Within PBEsol, Sr₂Ni₄Ga₃Sn (C222) is found to have a lattice constant a of 6.039 Å, a lattice constant b of 6.077 Å and a lattice constant c of 9.776 Å.
A Na_Sn center in D019 Ti₃Sn (sublattice concentration 1/6) was studied in vdW-DF-C09 (remark: doubtful: it includes the strain energy of another functional's geometry), where its substitution energy equals 4.05 eV.
Within r2SCAN, a Vac_C[0] center (next to 3 Si and 1 Sn) in Sn₂Si₅C₂Ge₅ (P1) (cell size N_atoms = 28) is found to have a density of states within about 0.4 eV of the Fermi level of 0.184 states/eV per atom.
Within PBEsol+D3(BJ), the (1 1 0) KO surface (Cmce) (9.6 Å thick) (remark: doubtful: it includes the strain energy of another functional's geometry) is found to have a surface energy of 0.57 J/m².
Within SOGGA11, Mg₄BiSbP₂O₁₂ (Amm2) is found to have a volume of 13.5 Å³ per atom.
Sr₂IrCoSi₂ (P4̄m2) was studied in MS1, where its density of states within about 0.4 eV of the Fermi level equals 0.492 states/eV per atom.
Within r2SCAN, an Al_Si center (site 1 of 3) in Sr₂Pt₃GaSi₄ (C222) (sublattice concentration 1/12) is found to have a density of states within about 0.4 eV of the Fermi level of 0.360 states/eV per atom.
Within r2SCAN, Ca7Sn2GeN2 (Cmmm) is found to have a lattice constant a of 4.798 Å, a lattice constant b of 23.95 Å and a lattice constant c of 4.890 Å.
the (0 0 1) Zr₄N₅ surface (C2/m) (20.4 Å thick) was studied in r2SCAN, where its work function equals 3.41 eV.
Within LDA, the (1 0 0) PtCu₃ surface (I4/mmm) (3.7 Å thick) is found to have a density of states within about 0.2 eV of the Fermi level of 0.502 states/eV per atom.
Within HISS, the (1 1 0) Ca₂Ge₃O₈ surface (C2/m) (10.3 Å thick) is found to have an ionization potential of 8.39 eV.
A Te_Cd center in zinc-blende CdS (F4̄3m) (sublattice concentration 1/16) was studied in PBEsol+D3, where its theoretical gap between filled and empty levels equals 0.542 eV.
Within r2SCAN, the (1 1 0) Ti₄TaAl₅ surface (P4/mmm) (7.9 Å thick) is found to have a surface energy of 1.88 J/m².
Within vdW-DF-C09, the (10-11) surface of Y4Ir2Pd (R-3m) (8.2 Å film) (remark: doubtful: it includes the strain energy of another functional's geometry) is found to have a surface energy of 1.77 J/m².
A (001)-cut slab of IrPt (roughly 8 Å in thickness, outermost Ir sites occupied by Rh) was studied in TM, where its density of states within about 0.2 eV of the Fermi level equals 1.347 states/eV per atom.
Within r2SCAN, Nb₂O₂F₃ (C2/c) is found to have a formation energy of -3.01 eV per atom.